First-principles data

When the gas-phase reaction cyclo[CH2CH2CH2CH2CH2CH2CHCH] → cyclo[CH2CH2CH2CH2CH2CHCHCH] + H is calculated with ωB97M(2)//PBE0-D3(BJ) (remark: not checked against measurements), the ΔrH(298 K) is 352.3 kJ/mol.

When the gas-phase reaction SiF3(OMe) → SiHF3 + HCHO is calculated with ωB97M-V//PBE0-D3(BJ) (remark: not checked against measurements), the ΔH_rxn at 298 K is 199.4 kJ/mol, the reaction free energy at 298 K and 1 bar is 156 kJ/mol, the reaction free energy at 500 K and 1 bar is 125 kJ/mol and the reaction free energy at 700 K and 1 bar is 94 kJ/mol.

When the gas-phase reaction Pt(MeCp)(CH3)3 → Pt(MeCp)(CH3) + C2H6 is calculated with ωB97M-V//PBE0-D3(BJ) (remark: not checked against measurements; a ground state's spin is unsure), the ΔrH(298 K) is 94.6 kJ/mol.

We ran ωB97M-V//PBE0-D3(BJ) on the gas-phase reaction B(iPr)3 → BH(iPr)2 + propene (remark: not checked against measurements) and found that its ΔH_rxn at 298 K is 121.3 kJ/mol, its reaction free energy at 298 K and 1 bar is 64 kJ/mol, its reaction free energy at 500 K and 1 bar is 24 kJ/mol and its reaction free energy at 700 K and 1 bar is -16 kJ/mol.

When the gas-phase reaction Al(C2H5)Cl2 → AlHCl2 + C2H4 is calculated with ωB97M-V//PBE0-D3(BJ) (remark: this method missed its lab check), the ΔrH(298 K) is 130.2 kJ/mol.

When the gas-phase reaction Al(iPr-amd)(CH3)2 → Al(CH3CH(CH3)NC(CH3)NCHCH3)(CH3)2 + CH3 (iPr-amd: N,N'-diisopropylacetamidinate) is calculated with CCSD(T)//PBE0-D3(BJ) (remark: not checked against measurements), the ΔrH(298 K) is 326.4 kJ/mol.

When the gas-phase abstraction Al(CH3CH(CH3)O)(CH3)2 + OH → Al(CH3CH(CH2)O)(CH3)2 + H2O is calculated with PBE0-D3(BJ)//ωB97X-D3(BJ), the ΔrH(298 K) is -63.8 kJ/mol.

When the gas-phase reaction Mo(MeCp)(CO)(NO) + cyclo[NHSiH2NHSiH2] → MoH(cyclo[NSiH2NHSiH2])(MeCp)(CO)(NO) (second reactant: a molecular model of a silazane ring of two Si; surface modeled: silicon nitride) is calculated with ωB97M-V//ωB97X-D3(BJ) (remark: not checked against measurements; a structure keeps a stray imaginary mode), the ΔrH(298 K) is -84.4 kJ/mol, the Gibbs free energy of the products relative to the reactants at 100 °C and 1 bar is -16.5 kJ/mol, the Gibbs free energy of the products relative to the reactants at 200 °C and 1 bar is 2.7 kJ/mol, the Gibbs free energy of the products relative to the reactants at 300 °C and 1 bar is 21.9 kJ/mol and the Gibbs free energy of the products relative to the reactants at 400 °C and 1 bar is 41.0 kJ/mol.

We ran r2SCAN-D4//ωB97X-D3(BJ) on the gas-phase addition of H2 to MoO2I2 to form Mo(OH)2I2 (remark: not checked against measurements) and found that its ΔrH(298 K) is 43.6 kJ/mol.

We ran ωB97M-V//PBE0-D3(BJ) on the gas-phase reaction GeH3(OEt) → GeH4 + MeCHO (remark: not checked against measurements) and found that its ΔH_rxn at 298 K is 78.6 kJ/mol, its reaction free energy at 298 K and 1 bar is 36 kJ/mol, its reaction free energy at 500 K and 1 bar is 5 kJ/mol and its reaction free energy at 700 K and 1 bar is -24 kJ/mol.

We ran CCSD(T)//ωB97X-D3(BJ) on the gas-phase oxidative addition RhCp(CO) + H2O → RhHCp(OH)(CO) (remark: the same calculation in ωB97M-V missed its lab check on transition metals' reaction enthalpies) and found that its ΔrH(298 K) is -44.8 kJ/mol.

When the gas-phase reaction CH3C(CH3)C(CH3)CH3 → CH3C(CH3)CCH3 + CH3 is calculated with RPBE//PBE0-D3(BJ) (remark: not checked against measurements), the ΔrH(298 K) is 351.3 kJ/mol.